Task: estimate the r2SCAN+rVV10+SOC result for HfPtSe2Te2 (space group P-3m1).
Answer: average DOS within approximately ±0.4 eV of the Fermi level 0.184 states/eV per atom